Simulation summary

AlNpO3 [R-3c, no. 167], 237Np nuclear gamma resonance (NGR) spectrum; r²SCAN; Np Mössbauer isomer shift with respect to NpAl2 34 mm/s
CaCu3Ga2Nb2O12 [Pn-3, no. 201]; r²SCAN+U; formation energy from the elements -2.20 eV per atom
BaGa2Si2O8 [C2/c]; r²SCAN; ratio of bulk modulus to shear modulus 2.53; longitudinal sound velocity 5.64 km s⁻¹; transverse sound velocity 2.87 km s⁻¹; average elastic wave velocity v_m 3.22 km s⁻¹; characteristic Debye temperature Θ 390 K; minimum lattice thermal conductivity 1.1 W/m-K
U3NpOs2 [Cm, no. 8], 237Np nuclear gamma resonance (NGR) spectrum; r²SCAN; Np Mössbauer isomer shift with respect to NpAl2 -11 mm/s
Mn2Ni4Zn2C [I4/mmm, no. 139]; r²SCAN; formation energy from the elements -0.17 eV per atom
Ag3ZrF8 [Pm-3m, no. 221]; r²SCAN; volume 13.5 Å³ per atom
TaVRh2 [P4/mmm, no. 123]; r²SCAN; average Bader charge of Ta 1.04 e; average Bader charge of V 1.12 e; average Bader charge of Rh -1.08 e
C20H14 [P21, no. 4]; r²SCAN+rVV10; energy above the ground-state hull 222 meV/atom; cohesive energy 5.41 eV per atom; volumetric mass density 1.32 g/cm³
Y2TiIr3Si4 [P-4m2, no. 115]; r²SCAN; dip position in the reflection spectrum 490 nm; reflectance R(λ_dip) 39 %
In3GaN4 [Cm, no. 8]; r²SCAN; elastic modulus c11 246 GPa; elastic modulus c12 96.8 GPa; elastic modulus c13 110 GPa; elastic modulus c22 239 GPa; elastic modulus c23 107 GPa; elastic modulus c33 235 GPa
OsSe2 [Pa-3]; r²SCAN; formation energy from the elements -0.27 eV per atom; vs lab value: formation enthalpy = -120.1 kJ/mol (298.15 K)
(C6H10N2)Cl2 [P-1, no. 2]; r²SCAN+rVV10; zz component of the N electric-field-gradient tensor in its principal axis system 2.47 ×10²¹ V/m²; N-site field-gradient asymmetry parameter 0.05; unsigned quadrupole coupling constant (QCC) of N 1.22 MHz; highest nuclear quadrupole resonance frequency of nitrogen 0.932 MHz; zz component of the Cl electric-field-gradient tensor in its principal axis system -2.76 ×10²¹ V/m²; Cl-site field-gradient asymmetry parameter 0.79
C6H8FeN4O3 [P-1]; HSE; calculated band gap E_g 3.17 eV
CrNbF6 [P-1, no. 2]; HSE; largest unsigned sphere-projected magnetic moment among chromium sites 3.15 μB; largest unsigned sphere-projected magnetic moment among niobium sites 0.48 μB
K7Ag3O8 [P1]; r²SCAN shifted to the HSE06 gap; refractive index extrapolated to infinite wavelength 1.94; ε_inf 3.76; index of refraction at 589 nm 2.06; birefringence Δn at long wavelengths 0.489; double refraction for 589 nm light 0.652; photon energy hν at the 1 per micron onset of direct absorption 2.87 eV
AcRh2O6 [P-31m]; r²SCAN shifted to the HSE06 gap; refractive index extrapolated to infinite wavelength 4.72; ε_inf 22.3; index of refraction at 589 nm 2.01; birefringence Δn at long wavelengths 2.074; double refraction for 589 nm light 0.659; photon energy hν at the 1 per micron onset of direct absorption 0.52 eV